crystal, symmetry, case, experimental value, method, remark, result
NiPt2Fe, "P4/mmm, no. 123", "substitutional Sn impurity at the Ni site (Sn_Ni), 1/8 substitution", -, DFT (PBEsol), -, "near-Fermi-level density of states (DOS, window half-width ≈ 0.4 eV) 0.988 states/eV per atom; near-EF spin polarization -56.75 %; highest spin magnetic moment among all atomic sites 3.105 μB"
Al4Ni2CoIr, "I4mm, no. 107", -, -, hybrid DFT (HSE06), -, calculated band-gap energy 0.0 eV
Sc4Y2Ge3O2, "I4/mmm, no. 139", "neutral Ge monovacancy (V_Ge) (8-fold site), supercell of 33 atoms", -, r²SCAN+rVV10, -, "near-Fermi-level density of states (DOS, window half-width ≈ 0.4 eV) 0.602 states/eV per atom"
TiCu2Al, Fm-3m, "W substituting for Cu, 1 in 16", -, DFT (LDA), doubtful: it includes the strain energy of another functional's geometry, substitution energy 1.2 eV
ZrBrCl, "R3m, no. 160", "atomically thin sheet, 2 monolayers", -, r²SCAN+D3(BJ), -, CBM effective mass 0.87 m0
RuZr5Sb3, "P63/mcm, no. 193", -, -, DFT (r2SCAN), -, length of lattice vector a 8.694 Å; c 5.864 Å
TlNaO2, "I41/amd, no. 141", -, -, OFR2, doubtful: it includes the strain energy of another functional's geometry, heat of formation -1.1 eV per atom
Ti7ZrN8, "Cmmm, no. 65", "substitutional S impurity at the N site (S_N) (site 1 of 3), 1/16 substitution", -, DFT (PBEsol), -, "near-Fermi-level density of states (DOS, window half-width ≈ 0.4 eV) 0.411 states/eV per atom"
NiCoCaSi2, "I-4m2, no. 119", "neutral antisite Ni on the Si sublattice (Ni_Si), supercell of 25 atoms", -, hybrid DFT (HSE06), -, "near-Fermi-level density of states (DOS, window half-width ≈ 0.4 eV) 0.380 states/eV per atom"
EuI2, "Pbca, no. 61", "(001) facet, 8.1 Å thick layer", -, hybrid DFT (HSE06), -, magnetic moment per atom 2.3 Bohr magnetons per atom
Sc2AuGa3, P3m1, -, -, r²SCAN+SOC, doubtful: it includes the strain energy of another functional's geometry, heat of formation -0.8 eV per atom
RuHfSc4, "P4/mmm, no. 123", "substitutional W impurity at the Sc site (W_Sc) (13-fold site), 1/16 substitution", -, GAM, doubtful: it includes the strain energy of another functional's geometry, substitution energy 1.8 eV
Zn2MgO3, "P-3m1, no. 164", "(11-20) facet, 7.5 Å thick layer", -, hybrid DFT (HSE06), -, mean nearest-neighbour distance 2.041 Å; height difference between the highest and lowest nuclei in the film 5.919 Å; shortest interatomic contact 1.987 Å
Sc2O3, "R-3c, no. 167", -, Sc2O3 (Ia-3): formation enthalpy = -1918.8 kJ/mol (298 K), DFT (r2SCAN), -, heat of formation -3.9 eV per atom
Ni2Cu2RhTa, "Imm2, no. 44", -, -, rev-vdW-DF2, -, heat of formation -0.2 eV per atom
Al2Hf3, "P42/mnm, no. 136", "(100) facet, 11.2 Å thick layer", -, PET-MAD-S 1.6 (machine-learned potential), -, specific surface energy 2.2 J m-2